Relaxed structures from a DFT study of Cu on Ge's site at the 90° Shockley partial in Ge (Fd-3m)

They can include metastable forms and reference structures, such as a clean host or a free molecule. Learned potentials proposed many of the starting structures, and made any amorphous part.

The defect in the dipole's cell (CuGe575, charge -1), relaxed in r2SCAN:
576
Lattice="19.6666 -19.7399 -0.006 21.9507 19.7399 -0.0039 0 0 16.0607" pbc="T T T"
Ge 17.179 -13.556 0.043
Ge 24.104 -13.556 0.039
Ge 19.492 -12.736 0.036
Ge 26.371 -12.687 0.028
Ge 12.45 -10.291 0.024
Ge 10.131 -6.042 0.047
Ge 32.069 6.038 -0.005
Ge 34.403 6.941 0.029
Ge 29.756 10.289 0.02
Ge 15.838 12.7 0.037
Ge 22.713 12.746 0.041
Ge 18.107 13.567 0.048
Ge 25.025 13.568 0.047
Ge 21.938 -16.852 0.104
Ge 17.298 -16.018 0.099
Ge 7.799 -6.945 0.053
Ge 10.118 -3.519 0.072
Ge 33.168 -3.018 0.116
Ge 5.276 -2.867 0.116
Ge 36.945 2.88 0.103
Ge 9.038 3.029 0.116
Ge 4.541 3.73 0.103
Ge 18.006 16.019 0.107
Ge 24.92 16.03 0.096
Ge 20.275 16.866 0.108
Ge 39.627 -0.412 0.2
Ge 2.584 0.425 0.205
Ge 4.938 -0.407 0.271
Ge 37.274 0.419 0.264
Ge 32.729 -0.641 0.541
Ge 9.484 0.651 0.549
Ge 30.348 -0.647 1.48
Ge 11.86 0.667 1.49
Ge 16.445 -0.415 1.762
Ge 23.405 -0.401 1.821
Ge 18.805 0.413 1.824
Ge 25.767 0.427 1.754
Ge 29.777 -10.223 1.934
Ge 32.088 -7.085 1.93
Ge 18.333 -6.989 1.95
Ge 25.231 -6.984 1.937
Ge 20.663 -6.161 1.939
Ge 27.531 -6.178 1.914
Ge 20.777 -3.698 1.897
Ge 27.59 -3.738 1.871
Ge 13.727 -3.632 1.897
Ge 29.903 -3.029 1.856
Ge 16.13 -2.865 1.889
Ge 23.109 -2.854 1.884
Ge 19.095 2.866 1.888
Ge 26.08 2.877 1.88
Ge 12.305 3.048 1.862
Ge 28.489 3.638 1.871
Ge 21.427 3.709 1.897
Ge 14.617 3.755 1.875
Ge 28.546 6.122 1.944
Ge 14.678 6.195 1.918
Ge 21.545 6.172 1.94
Ge 16.979 6.999 1.941
Ge 23.877 6.996 1.945
Ge 10.121 7.103 1.936
Ge 12.433 10.24 1.941
Ge 15.988 -12.749 2.047
Ge 22.954 -12.729 2.04
Ge 15.966 -10.274 2.007
Ge 22.917 -10.272 1.992
Ge 18.296 -9.455 1.994
Ge 11.288 -9.429 2.036
Ge 25.208 -9.43 1.979
Ge 11.302 -6.918 2.042
Ge 34.36 -6.243 2.044
Ge 13.66 -6.118 1.956
Ge 7.85 6.258 2.047
Ge 30.91 6.907 2.014
Ge 17.001 9.445 1.986
Ge 30.919 9.422 2.028
Ge 23.91 9.463 1.994
Ge 19.292 10.285 1.997
Ge 26.241 10.278 2.004
Ge 19.254 12.741 2.048
Ge 26.214 12.753 2.048
Ge 18.483 -16.844 2.115
Ge 20.774 -16.016 2.104
Ge 13.661 -13.588 2.055
Ge 20.66 -13.558 2.051
Ge 6.588 -6.145 2.067
Ge 34.297 -3.812 2.113
Ge 6.506 -3.668 2.11
Ge 36.52 -2.882 2.116
Ge 8.825 -2.768 2.119
Ge 33.377 2.779 2.086
Ge 5.689 2.898 2.12
Ge 35.699 3.675 2.094
Ge 7.911 3.827 2.112
Ge 21.547 13.572 2.055
Ge 21.438 16.03 2.107
Ge 23.73 16.86 2.113
Ge 1.469 -0.415 2.208
Ge 40.738 0.43 2.202
Ge 36.16 -0.429 2.296
Ge 6.049 0.446 2.301
Ge 8.428 -0.325 2.487
Ge 33.779 0.344 2.485
Ge 12.926 -0.314 3.572
Ge 29.289 0.327 3.571
Ge 26.886 -0.408 3.741
Ge 15.323 0.424 3.744
Ge 19.928 -0.418 3.837
Ge 22.282 0.429 3.835
Ge 28.63 -9.439 3.944
Ge 28.633 -7.02 3.926
Ge 30.948 -6.315 3.927
Ge 24.117 -6.142 3.94
Ge 30.95 -3.912 3.891
Ge 17.281 -3.699 3.903
Ge 24.223 -3.682 3.896
Ge 19.642 -2.873 3.9
Ge 26.542 -2.855 3.872
Ge 12.557 -2.763 3.896
Ge 29.646 2.781 3.89
Ge 15.665 2.87 3.874
Ge 22.567 2.885 3.899
Ge 17.982 3.697 3.897
Ge 24.931 3.707 3.898
Ge 11.257 3.933 3.895
Ge 18.092 6.156 3.942
Ge 25.032 6.174 3.949
Ge 11.262 6.335 3.931
Ge 13.577 7.038 3.93
Ge 26.372 -12.686 4.043
Ge 12.451 -10.287 4.047
Ge 19.461 -10.273 4.007
Ge 26.34 -10.252 3.991
Ge 14.79 -9.452 4.012
Ge 21.772 -9.444 3.994
Ge 14.822 -6.967 3.969
Ge 21.806 -6.983 3.952
Ge 17.176 -6.166 3.952
Ge 20.403 6.996 3.952
Ge 27.388 6.971 3.962
Ge 13.579 9.457 3.95
Ge 20.436 9.457 3.998
Ge 27.415 9.456 4.008
Ge 15.87 10.268 3.999
Ge 22.747 10.284 4.007
Ge 29.757 10.284 4.041
Ge 21.939 -16.852 4.118
Ge 17.284 -16.019 4.112
Ge 17.179 -13.556 4.064
Ge 24.105 -13.555 4.054
Ge 19.492 -12.736 4.053
Ge 7.799 -6.948 4.067
Ge 10.131 -6.045 4.063
Ge 10.118 -3.521 4.086
Ge 33.169 -3.008 4.134
Ge 5.274 -2.864 4.129
Ge 36.923 2.881 4.129
Ge 9.039 3.03 4.132
Ge 32.086 3.528 4.086
Ge 4.542 3.731 4.117
Ge 32.071 6.049 4.052
Ge 34.407 6.946 4.062
Ge 15.837 12.703 4.054
Ge 22.713 12.747 4.055
Ge 18.104 13.572 4.061
Ge 25.025 13.568 4.063
Ge 17.999 16.026 4.121
Ge 24.919 16.031 4.111
Ge 20.271 16.868 4.123
Ge 39.621 -0.409 4.215
Ge 2.583 0.426 4.221
Ge 4.937 -0.405 4.285
Ge 37.263 0.421 4.288
Ge 32.725 -0.627 4.571
Ge 9.485 0.652 4.564
Ge 30.346 -0.645 5.515
Ge 11.86 0.667 5.505
Ge 16.445 -0.415 5.775
Ge 23.404 -0.401 5.837
Ge 18.805 0.413 5.837
Ge 25.767 0.427 5.778
Ge 29.777 -10.222 5.95
Ge 32.088 -7.084 5.947
Ge 27.532 -6.177 5.929
Ge 20.777 -3.698 5.912
Ge 27.591 -3.737 5.891
Ge 13.728 -3.631 5.911
Ge 29.904 -3.028 5.876
Ge 16.13 -2.864 5.904
Ge 23.11 -2.853 5.901
Ge 19.095 2.866 5.899
Ge 26.077 2.878 5.906
Ge 12.305 3.048 5.877
Ge 28.484 3.64 5.918
Ge 21.426 3.709 5.908
Ge 14.617 3.755 5.891
Ge 14.679 6.195 5.933
Ge 15.967 -10.273 6.027
Ge 22.918 -10.272 6.007
Ge 18.297 -9.454 6.01
Ge 25.209 -9.429 5.994
Ge 18.333 -6.988 5.966
Ge 25.232 -6.983 5.953
Ge 20.664 -6.161 5.954
Ge 13.66 -6.117 5.972
Ge 28.544 6.125 5.972
Ge 21.545 6.171 5.953
Ge 16.979 6.998 5.955
Ge 23.876 6.997 5.964
Ge 10.121 7.103 5.951
Ge 17.001 9.444 6
Ge 23.909 9.463 6.008
Ge 12.433 10.24 5.956
Ge 19.292 10.287 6.011
Ge 26.24 10.28 6.022
Ge 18.48 -16.845 6.127
Ge 20.772 -16.016 6.116
Ge 13.661 -13.584 6.09
Ge 20.662 -13.559 6.066
Ge 15.989 -12.748 6.068
Ge 22.955 -12.729 6.055
Ge 11.288 -9.428 6.06
Ge 11.302 -6.916 6.059
Ge 34.358 -6.238 6.061
Ge 6.587 -6.14 6.078
Ge 34.293 -3.803 6.135
Ge 6.505 -3.666 6.12
Ge 36.519 -2.88 6.135
Ge 8.825 -2.767 6.133
Ge 5.689 2.898 6.136
Ge 35.695 3.679 6.134
Ge 7.91 3.827 6.128
Ge 7.85 6.258 6.062
Ge 30.906 6.915 6.059
Ge 30.917 9.428 6.055
Ge 19.253 12.744 6.061
Ge 26.214 12.754 6.063
Ge 21.546 13.572 6.069
Ge 21.436 16.03 6.121
Ge 23.727 16.86 6.127
Ge 1.468 -0.416 6.221
Ge 40.735 0.431 6.218
Ge 33.374 2.787 6.185
Ge 36.155 -0.427 6.324
Ge 6.049 0.446 6.316
Ge 8.428 -0.325 6.5
Ge 33.772 0.343 6.522
Ge 12.927 -0.312 7.587
Ge 29.289 0.338 7.603
Ge 26.887 -0.406 7.765
Ge 15.325 0.425 7.758
Ge 28.634 -7.02 7.942
Ge 30.949 -6.313 7.944
Ge 30.952 -3.91 7.912
Ge 17.281 -3.698 7.918
Ge 24.223 -3.682 7.913
Ge 19.64 -2.873 7.915
Ge 26.541 -2.853 7.891
Ge 12.558 -2.761 7.911
Ge 19.926 -0.418 7.85
Ge 22.278 0.428 7.851
Ge 29.639 2.792 7.944
Ge 15.668 2.871 7.889
Ge 22.557 2.884 7.91
Ge 17.986 3.697 7.912
Ge 24.913 3.707 7.915
Ge 11.257 3.932 7.91
Ge 11.262 6.334 7.946
Ge 13.577 7.037 7.945
Ge 19.463 -10.272 8.023
Ge 26.34 -10.252 8.006
Ge 14.789 -9.451 8.03
Ge 21.773 -9.444 8.009
Ge 28.63 -9.439 7.959
Ge 14.823 -6.966 7.985
Ge 21.807 -6.983 7.967
Ge 17.176 -6.165 7.968
Ge 24.117 -6.142 7.955
Ge 18.093 6.156 7.957
Ge 25.032 6.174 7.965
Ge 20.404 6.995 7.966
Ge 27.389 6.97 7.992
Ge 13.579 9.457 7.966
Ge 20.437 9.456 8.012
Ge 27.416 9.456 8.024
Ge 15.87 10.267 8.012
Ge 22.748 10.284 8.023
Ge 21.938 -16.853 8.132
Ge 17.29 -16.018 8.129
Ge 17.183 -13.556 8.083
Ge 24.105 -13.556 8.069
Ge 19.494 -12.735 8.068
Ge 26.371 -12.687 8.058
Ge 12.451 -10.288 8.069
Ge 7.796 -6.938 8.078
Ge 10.131 -6.04 8.078
Ge 10.119 -3.518 8.1
Ge 5.275 -2.867 8.144
Ge 9.039 3.029 8.147
Ge 4.54 3.73 8.131
Ge 32.059 6.058 8.101
Ge 34.402 6.945 8.096
Ge 29.752 10.303 8.057
Ge 15.837 12.703 8.067
Ge 22.713 12.746 8.069
Ge 18.104 13.57 8.076
Ge 25.025 13.568 8.077
Ge 18 16.025 8.138
Ge 24.919 16.03 8.125
Ge 20.271 16.867 8.139
Ge 33.168 -2.998 8.158
Ge 39.622 -0.41 8.231
Ge 2.583 0.425 8.235
Ge 36.936 2.88 8.154
Ge 32.083 3.536 8.198
Ge 4.938 -0.407 8.299
Ge 37.266 0.42 8.311
Ge 32.718 -0.615 8.612
Ge 9.484 0.651 8.579
Ge 11.86 0.667 9.52
Ge 30.333 -0.637 9.553
Ge 16.447 -0.413 9.791
Ge 25.758 0.426 9.798
Ge 27.53 -6.179 9.944
Ge 20.775 -3.698 9.927
Ge 27.589 -3.74 9.908
Ge 13.729 -3.628 9.926
Ge 29.9 -3.024 9.892
Ge 16.132 -2.862 9.919
Ge 23.106 -2.854 9.915
Ge 23.401 -0.403 9.851
Ge 18.806 0.414 9.853
Ge 19.097 2.867 9.916
Ge 26.064 2.878 9.91
Ge 12.305 3.048 9.893
Ge 21.428 3.709 9.925
Ge 14.618 3.755 9.905
Ge 14.679 6.195 9.948
Ge 15.97 -10.271 10.042
Ge 22.917 -10.273 10.022
Ge 29.776 -10.223 9.965
Ge 18.298 -9.452 10.024
Ge 25.208 -9.431 10.009
Ge 32.088 -7.086 9.963
Ge 18.334 -6.987 9.981
Ge 25.23 -6.985 9.968
Ge 20.663 -6.16 9.969
Ge 13.661 -6.112 9.988
Ge 28.458 3.617 9.978
Ge 28.561 6.11 9.985
Ge 21.545 6.172 9.969
Ge 16.979 6.998 9.97
Ge 23.876 6.996 9.979
Ge 10.12 7.102 9.966
Ge 17.001 9.444 10.015
Ge 23.911 9.462 10.024
Ge 12.433 10.239 9.972
Ge 19.293 10.284 10.025
Ge 26.241 10.28 10.038
Ge 18.485 -16.845 10.144
Ge 20.774 -16.017 10.131
Ge 13.664 -13.588 10.121
Ge 20.662 -13.559 10.082
Ge 15.986 -12.745 10.082
Ge 22.955 -12.73 10.07
Ge 11.284 -9.42 10.077
Ge 11.303 -6.913 10.072
Ge 34.359 -6.242 10.074
Ge 6.588 -6.143 10.096
Ge 34.297 -3.81 10.149
Ge 6.505 -3.669 10.138
Ge 8.825 -2.768 10.149
Ge 35.685 3.668 10.149
Ge 7.909 3.826 10.142
Ge 7.849 6.258 10.078
Ge 30.915 6.944 10.114
Ge 30.912 9.439 10.058
Ge 19.255 12.74 10.075
Ge 26.214 12.754 10.078
Ge 21.548 13.572 10.084
Ge 21.438 16.029 10.136
Ge 23.729 16.858 10.142
Ge 36.521 -2.887 10.154
Ge 1.47 -0.417 10.236
Ge 40.74 0.429 10.231
Ge 5.687 2.897 10.15
Ge 36.153 -0.435 10.341
Ge 6.048 0.445 10.331
Ge 33.364 2.824 10.346
Ge 8.428 -0.326 10.516
Ge 33.79 0.368 10.545
Ge 12.927 -0.312 11.603
Ge 29.238 0.381 11.611
Ge 26.879 -0.43 11.777
Ge 15.325 0.425 11.774
Ge 30.951 -3.914 11.924
Ge 17.285 -3.694 11.934
Ge 24.212 -3.693 11.927
Ge 19.643 -2.87 11.93
Ge 26.523 -2.865 11.904
Ge 12.558 -2.761 11.926
Ge 19.929 -0.415 11.867
Ge 22.28 0.43 11.866
Ge 29.778 2.798 11.899
Ge 15.668 2.871 11.905
Ge 22.561 2.886 11.93
Ge 17.985 3.696 11.927
Ge 24.918 3.704 11.93
Ge 11.256 3.932 11.926
Ge 19.461 -10.274 12.037
Ge 26.339 -10.253 12.022
Ge 14.792 -9.439 12.041
Ge 21.771 -9.447 12.025
Ge 28.629 -9.441 11.975
Ge 14.829 -6.958 11.999
Ge 21.802 -6.987 11.982
Ge 28.632 -7.022 11.956
Ge 30.947 -6.315 11.959
Ge 17.179 -6.159 11.982
Ge 24.11 -6.149 11.97
Ge 32.084 5.895 12.043
Ge 18.093 6.156 11.973
Ge 25.035 6.172 11.98
Ge 11.262 6.334 11.961
Ge 13.577 7.036 11.961
Ge 20.404 6.994 11.982
Ge 27.391 6.968 11.991
Ge 13.58 9.456 11.981
Ge 20.437 9.456 12.028
Ge 27.418 9.454 12.038
Ge 15.87 10.266 12.027
Ge 22.748 10.283 12.037
Ge 21.938 -16.853 12.148
Ge 17.299 -16.019 12.143
Ge 17.183 -13.556 12.094
Ge 24.104 -13.556 12.084
Ge 19.493 -12.736 12.083
Ge 26.371 -12.687 12.073
Ge 12.463 -10.284 12.075
Ge 7.797 -6.944 12.099
Ge 10.131 -6.041 12.093
Ge 10.119 -3.519 12.116
Ge 4.54 3.73 12.148
Ge 34.348 6.958 12.089
Ge 29.756 10.295 12.072
Ge 15.838 12.701 12.081
Ge 22.713 12.746 12.085
Ge 18.107 13.564 12.089
Ge 25.025 13.568 12.093
Ge 18.007 16.016 12.149
Ge 24.92 16.03 12.141
Ge 33.17 -3.009 12.168
Ge 5.276 -2.868 12.16
Ge 39.626 -0.412 12.245
Ge 2.583 0.424 12.25
Ge 36.948 2.891 12.166
Ge 9.038 3.029 12.162
Cu 32.024 3.528 12.172
Ge 20.274 16.866 12.154
Ge 4.937 -0.407 12.315
Ge 37.278 0.425 12.316
Ge 32.737 -0.63 12.613
Ge 9.484 0.651 12.594
Ge 30.34 -0.638 13.51
Ge 11.86 0.667 13.535
Ge 16.446 -0.413 13.807
Ge 25.755 0.427 13.8
Ge 20.775 -3.698 13.943
Ge 27.589 -3.741 13.916
Ge 13.729 -3.629 13.942
Ge 29.897 -3.018 13.9
Ge 16.131 -2.863 13.935
Ge 23.105 -2.855 13.931
Ge 23.4 -0.402 13.869
Ge 18.806 0.414 13.868
Ge 19.096 2.868 13.933
Ge 26.072 2.877 13.932
Ge 12.306 3.048 13.908
Ge 28.473 3.619 13.868
Ge 21.428 3.709 13.941
Ge 14.618 3.755 13.921
Ge 22.917 -10.273 14.038
Ge 29.776 -10.224 13.98
Ge 18.296 -9.455 14.039
Ge 25.207 -9.431 14.025
Ge 32.089 -7.087 13.976
Ge 18.333 -6.988 13.995
Ge 25.229 -6.985 13.983
Ge 20.662 -6.161 13.985
Ge 27.529 -6.18 13.959
Ge 13.661 -6.114 14.001
Ge 33.388 2.749 13.976
Ge 28.563 6.106 13.985
Ge 14.679 6.195 13.964
Ge 21.545 6.172 13.986
Ge 30.928 6.909 14.012
Ge 16.98 6.998 13.986
Ge 23.876 6.996 13.991
Ge 10.12 7.102 13.982
Ge 17.002 9.444 14.031
Ge 23.911 9.463 14.04
Ge 12.433 10.238 13.987
Ge 19.293 10.285 14.041
Ge 26.241 10.279 14.049
Ge 20.776 -16.016 14.149
Ge 13.654 -13.598 14.083
Ge 20.662 -13.559 14.096
Ge 15.978 -12.751 14.091
Ge 22.955 -12.729 14.086
Ge 15.967 -10.275 14.05
Ge 11.284 -9.425 14.078
Ge 11.303 -6.915 14.088
Ge 34.361 -6.245 14.09
Ge 6.588 -6.144 14.112
Ge 7.849 6.258 14.093
Ge 30.918 9.419 14.076
Ge 19.255 12.741 14.092
Ge 26.214 12.753 14.095
Ge 21.548 13.57 14.1
Ge 18.487 -16.844 14.159
Ge 34.302 -3.815 14.158
Ge 6.506 -3.669 14.155
Ge 36.53 -2.894 14.163
Ge 8.826 -2.768 14.164
Ge 40.741 0.43 14.245
Ge 5.687 2.897 14.166
Ge 35.685 3.658 14.158
Ge 7.909 3.826 14.158
Ge 21.439 16.028 14.152
Ge 23.73 16.859 14.158
Ge 1.47 -0.416 14.253
Ge 36.165 -0.45 14.34
Ge 6.048 0.444 14.346
Ge 8.428 -0.326 14.532
Ge 33.816 0.366 14.548
Ge 12.927 -0.312 15.619
Ge 29.289 0.336 15.603
Ge 26.889 -0.407 15.78
Ge 15.325 0.425 15.79
Ge 30.947 -3.915 15.93
Ge 17.281 -3.699 15.949
Ge 24.222 -3.682 15.941
Ge 19.64 -2.873 15.946
Ge 26.54 -2.854 15.915
Ge 12.557 -2.762 15.942
Ge 19.926 -0.418 15.884
Ge 22.278 0.428 15.881
Ge 29.649 2.794 15.891
Ge 15.668 2.872 15.921
Ge 22.559 2.884 15.948
Ge 17.985 3.697 15.944
Ge 24.918 3.705 15.941
Ge 11.256 3.932 15.941
Ge 26.339 -10.253 16.037
Ge 21.772 -9.444 16.04
Ge 28.629 -9.441 15.99
Ge 14.823 -6.967 16.013
Ge 21.806 -6.983 15.997
Ge 28.631 -7.023 15.971
Ge 30.946 -6.316 15.971
Ge 17.175 -6.166 15.997
Ge 24.116 -6.142 15.985
Ge 32.106 3.512 16.023
Ge 18.093 6.157 15.989
Ge 25.035 6.172 15.992
Ge 11.262 6.334 15.977
Ge 13.577 7.037 15.976
Ge 20.403 6.995 15.997
Ge 27.393 6.966 15.993
Ge 13.58 9.456 15.996
Ge 20.436 9.457 16.044
Ge 15.871 10.266 16.043
Ge 19.461 -10.272 16.052
Ge 14.789 -9.453 16.054
Ge 27.418 9.453 16.051
Ge 22.748 10.283 16.053
